compound, symmetry, case, functional, remark, result
a Ga vacancy near the interface of pseudomorphic Al0.5Ga0.5N on GaN(0001), -, "6.2 Å into the GaN from interface 1, the Ga face, (0001), of GaN against Al0.5Ga0.5N, at a site bonded to 4 N, Fermi level at the VBM of GaN, against α-Ga", r²SCAN, one site in one model; the defect moves or rebonds away from this site; not checked against measurements, formation energy (charge +4) 7.48 eV; formation energy (charge +3) 7.07 eV; formation energy (charge +2) 7.42 eV
amorphous InGaZnO4 of low density (5.24 g/cm³), -, "O atom (neighbours Ga at 1.80 Å (which has 4 O), Zn at 1.91 Å (2 O), In at 2.12 Å (5 O); 3.22 Å from the defect) at an O vacancy (charge 0; the missing O was bonded to 2 In, 1 Ga and 1 Zn; nearest metals Ga at 1.6 Å, Zn at 1.7 Å, In at 2.5 Å, In at 3.2 Å and Ga at 3.8 Å), 1 eV broadening, energy scale calibrated to ZnO's measured peak", r²SCAN with a full core hole, not checked against measurements; a learned potential made the glass, peak cross-section of the O K-edge absorption (1st of 3 peaks) 1.03 Mb; peak cross-section of the O K-edge absorption (2nd of 3 peaks) 0.72 Mb; peak cross-section of the O K-edge absorption (3rd of 3 peaks) 0.50 Mb
CdSe, "P6₃mc, No. 186", "wurtzite, uniaxial tension along [0001], all other stress components relaxed", HSE06 on r²SCAN geometries, the same calculation in r2SCAN missed its lab check, ideal tensile strength (estimated at r2SCAN's peak strain) 8.07 GPa
3C-SiC, F-43m, "Ni on Si's site, 3C polytype, charge +1, spin 1/2, about C3v symmetry, nucleus: Si with 4 C at 1.87 to 1.91 Å, 3.08 Å from the atom with the most spin, mean of 6 alike", HSE, -, net spin on the atom (in its Voronoi cell) 0.000 electrons; net d spin on the atom (in its PAW sphere) -0.001 electrons